At the SCAN level, Hf [Fm-3m] shows an electronic density of states near the Fermi level (within about 0.2 eV) of 1.378 states/eV per atom and an average band velocity magnitude at E_F of 4.823 10⁵ m/s.